formula  symmetry  system  functional  remark  mean electron effective mass [m_e]
cubic LAO  No. 221  +1.6% biaxial strain in the (001) plane  PW91  -  0.56
ordered Cd0.8Mg0.2Se  No. 119  -  rSCAN  -  0.12
CaPbZr2O6  No. 121  on the lattice of SrPbZr2O6  RPBE  doubtful  0.52
ordered Mg0.125Zn0.875O  No. 6  +1.6% uniaxial strain along [010]  GGA-PBE  -  0.17